{"compound": "a-InGaZnO4", "system": "Zn atom (bonded to 4 O; to 5 O without the defect; 2.57 Å from the defect) at an O vacancy (charge +2; the missing O was bonded to 2 In and 2 Zn; nearest metals Zn at 2.1 Å, In at 2.3 Å, In at 2.4 Å, Zn at 2.6 Å and Ga at 3.2 Å)", "method": "DFT-r2SCAN", "remark": "such values missed their lab check; a learned potential made the glass", "⁶⁷Zn C_Q [MHz]": 23.4, "EFG tensor asymmetry": 0.03}
{"compound": "a-InGaZnO (In:Ga:Zn = 1:1:4)", "system": "Zn atom (bonded to 4 O; 3.29 Å from the defect) at interstitial H (charge +1; as a hydroxyl; nearest metals Zn at 2.3 Å, Ga at 2.4 Å, Ga at 2.7 Å, Zn at 2.8 Å and Zn at 3.2 Å)", "method": "HSE06 on r2SCAN geometries", "remark": "such values missed their lab check; a learned potential made the glass; includes a lasting rearrangement of the glass", "⁶⁷Zn C_Q [MHz]": 39.8}
{"compound": "a-InGaZnO (In:Ga:Zn = 1:1:2)", "system": "Zn atom (bonded to 4 O; 3.87 Å from the defect) at an O vacancy (charge +2; the missing O was bonded to 1 In and 3 Zn; nearest metals Zn at 2.0 Å, Zn at 2.0 Å, Zn at 2.3 Å, In at 2.4 Å and In at 3.3 Å)", "method": "LAK on r2SCAN geometries", "remark": "such values missed their lab check; a learned potential made the glass; includes a lasting rearrangement of the glass", "⁶⁷Zn C_Q [MHz]": -22.5}